Computed values

Task: estimate the PET-OMat-S (machine-learned potential) result for trigonal Zr4Al2CN (space group P-3m1) (-3% uniaxial strain along [11-20]).
Answer: V/N 16.7 Å³/atom